Computed values

Compound & Symmetry & Functional & Bulk modulus B0 [GPa] \\
\hline
rhombohedral Ge3C & R-3m & MACE-MPA-0 (machine-learned potential) & 65 \\